crystal; symmetry; functional; remark; formation energy [eV per atom]; measured
tetragonal Mo₃V₄Hf; P4/mmm, #123; PET-OMat-S (machine-learned potential); -; -0.01; -
tetragonal CdAs₂; I4₁22, #98; PET-OMAD-S (machine-learned potential); -; -0.04; formation enthalpy = -17.5 kJ/mol (tetragonal, 298 K)
cubic Pb₂Cs₂O₃; I2₁3, #199; GGA-PBEsol; -; -1.27; -
cubic ZnAgHfMg; F-43m, #216; LDA; -; -0.16; -
CaPt3Al2; P6/mmm; HSE; doubtful: it includes the strain energy of another functional's geometry; -1.18; -
monoclinic ScIn₂AsS₃; Cm, #8; r²SCAN; -; -0.97; -
ZnAgCu; I4mm; HSE; -; -0.04; -
rhombohedral AuRb₂F; R-3m, #166; SCAN; -; -1.56; -